DFT results

formula; space group; theory; mean imaginary dielectric constant ε₂ due to interband transitions at wavelengths of 800 to 2500 nm
ZrV3B4; Pmm2; r²SCAN; 38
orthorhombic ScZr; Pmmn, No. 59; r²SCAN; 34
tetragonal YPt6Sn; P4/mmm, No. 123; r²SCAN; 27
hexagonal VMoGaC; P-6m2, No. 187; r²SCAN; 34
MgTi2Ni3; P4/mmm; r²SCAN; 30
tetragonal La2Ir4CuP3; P-4m2, No. 115; r²SCAN; 20
monoclinic Ba2MgGa2; C2/m, No. 12; r²SCAN; 25
Zr3NiGa3; C2/m; r²SCAN; 35